{"formula": "MgPdCu", "sg": "Imma", "xc": "r²SCAN", "density [g/cm³]": 7.00, "energy above competing phases [meV/atom]": 112, "cohesive energy [eV/atom]": 3.60, "states at Fermi level [per eV per atom]": 0.31}